DFT results

| crystal | symmetry | system | method | volume per atom [Å³ per atom] |
|---|---|---|---|---|
| CuSiN2 | No. 122 | P = 2.5 GPa | DFT-PBE | 10.2 |